r2SCAN meta-GGA run on cubic ZnCo₄Sc (F4̄3m), uniaxial [111] strain of +4.5% finished: density of states N(E) averaged over approximately E_F ± 0.2 eV = 0.875 states/eV per atom, spin polarization near E_F = -48.88 %, largest single-site spin moment (m_max) = 1.775 μ_B, energy relative to the unstrained structure = 10.77 meV per atom, longitudinal stress in uniaxial tension (+) or compression (−) = 6.302 GPa
PET-OMAD-S (machine-learned potential) run on tetragonal ZnPt₂ScLa (I4̄m2) finished: cell volume per atom = 20.4 Å3/atom